Simulation summary

HSE06 + SOC predicts that conduction electrons in Li₂BaMg₂Si₂ (space group R3̄m) has a Seebeck coefficient at 300 K (doping 1e+18 per cm³) of -48 μV/K, a Seebeck coefficient at 300 K (doping 1e+19 per cm³) of -94 μV/K, a Seebeck coefficient at 300 K (doping 1e+20 per cm³) of -109 μV/K and a Seebeck coefficient at 300 K (doping 1e+21 per cm³) of -28 μV/K.

r2SCAN + SOC gives conduction electrons in In₄GeS₄ (space group Pa3̄) a Seebeck coefficient at 300 K (doping 1e+18 per cm³) of -266 μV/K, a Seebeck coefficient at 300 K (doping 1e+19 per cm³) of -103 μV/K and a Seebeck coefficient at 300 K (doping 1e+20 per cm³) of -26 μV/K.

r2SCAN + SOC gives conduction electrons in cubic stannic oxide (space group Pa3̄) a Seebeck coefficient at 300 K (doping 1e+18 per cm³) of -274 μV/K, a Seebeck coefficient at 300 K (doping 1e+19 per cm³) of -107 μV/K and a Seebeck coefficient at 300 K (doping 1e+20 per cm³) of -28 μV/K.

r2SCAN + SOC predicts that hole transport in NaCl-type rubidium iodide has a Seebeck coefficient at 300 K (doping 1e+18 per cm³) of 627 μV/K, a Seebeck coefficient at 300 K (doping 1e+19 per cm³) of 429 μV/K, a Seebeck coefficient at 300 K (doping 1e+20 per cm³) of 238 μV/K and a Seebeck coefficient at 300 K (doping 1e+21 per cm³) of 88 μV/K.

HSE06 + SOC gives hole transport in Sc₂Rh₅SiB₂ (space group P4/mbm) a Seebeck coefficient at 300 K (doping 1e+18 per cm³) of -9 μV/K, a Seebeck coefficient at 300 K (doping 1e+19 per cm³) of -9 μV/K, a Seebeck coefficient at 300 K (doping 1e+20 per cm³) of -10 μV/K and a Seebeck coefficient at 300 K (doping 1e+21 per cm³) of -14 μV/K.

r2SCAN + SOC predicts that electrons in gamma-MoC (space group P-6m2) (remark: The undoped crystal's own electrons and holes change the coefficient by 10 μV/K or more up to 10²¹ per cm³ at 300 K, up to 10²¹ at 600 K and up to 10²¹ at 900 K, and the second set's often at heavier doping and lower temperature too. Those values, of which some even have their sign reversed, hang on the overlap, and on giving electrons and holes the same relaxation time. r2SCAN can close a real gap. HSE06 gives these bands no gap) has a Seebeck coefficient at 300 K (doping 1e+18 per cm³) of 6 μV/K, a Seebeck coefficient at 300 K (doping 1e+19 per cm³) of 6 μV/K, a Seebeck coefficient at 300 K (doping 1e+20 per cm³) of 6 μV/K and a Seebeck coefficient at 300 K (doping 1e+21 per cm³) of 5 μV/K.

HSE06 + SOC gives conduction electrons in RbSrPO₄ (rubidium strontium orthophosphate) (space group Pnma) a Seebeck coefficient at 300 K (doping 1e+18 per cm³) of -388 μV/K, a Seebeck coefficient at 300 K (doping 1e+19 per cm³) of -198 μV/K and a Seebeck coefficient at 300 K (doping 1e+20 per cm³) of -61 μV/K.

r2SCAN + SOC gives conduction electrons in YPSe₂S₂ (space group P1̄) a Seebeck coefficient at 300 K (doping 1e+18 per cm³) of -556 μV/K, a Seebeck coefficient at 300 K (doping 1e+19 per cm³) of -359 μV/K, a Seebeck coefficient at 300 K (doping 1e+20 per cm³) of -174 μV/K and a Seebeck coefficient at 300 K (doping 1e+21 per cm³) of -47 μV/K.

r2SCAN + SOC predicts that electrons in GeAs2Te4 (space group R-3m) (remark: The undoped crystal's own electrons and holes change the coefficient by 10 μV/K or more up to 10¹⁸ per cm³ at 300 K, up to 10¹⁹ at 600 K and up to 10²⁰ at 900 K, and the second set's often at heavier doping and lower temperature too. Those values hang on the gap, and on giving electrons and holes the same relaxation time. r2SCAN usually makes a gap too narrow. HSE06 gives these bands a gap of 0.31 eV) has a Seebeck coefficient at 300 K (doping 1e+18 per cm³) of -205 μV/K, a Seebeck coefficient at 300 K (doping 1e+19 per cm³) of -237 μV/K, a Seebeck coefficient at 300 K (doping 1e+20 per cm³) of -99 μV/K and a Seebeck coefficient at 300 K (doping 1e+21 per cm³) of -66 μV/K.

HSE06 + SOC gives conduction electrons in ZnMo₂O₇ (space group P2₁) a Seebeck coefficient at 300 K (doping 1e+18 per cm³) of -726 μV/K, a Seebeck coefficient at 300 K (doping 1e+19 per cm³) of -528 μV/K, a Seebeck coefficient at 300 K (doping 1e+20 per cm³) of -331 μV/K and a Seebeck coefficient at 300 K (doping 1e+21 per cm³) of -144 μV/K.

r2SCAN + SOC gives hole transport in CsAuTe (space group Pmma) a Seebeck coefficient at 300 K (doping 1e+18 per cm³) of 466 μV/K, a Seebeck coefficient at 300 K (doping 1e+19 per cm³) of 274 μV/K, a Seebeck coefficient at 300 K (doping 1e+20 per cm³) of 125 μV/K and a Seebeck coefficient at 300 K (doping 1e+21 per cm³) of 35 μV/K.

r2SCAN + SOC gives electrons in BaMo2O4(PO4)2 (space group P21/c) (remark: The electrons are so heavy that they may hop rather than move in bands, which the calculation assumes) a Seebeck coefficient at 300 K (doping 1e+18 per cm³) of -760 μV/K, a Seebeck coefficient at 300 K (doping 1e+19 per cm³) of -562 μV/K, a Seebeck coefficient at 300 K (doping 1e+20 per cm³) of -363 μV/K and a Seebeck coefficient at 300 K (doping 1e+21 per cm³) of -166 μV/K.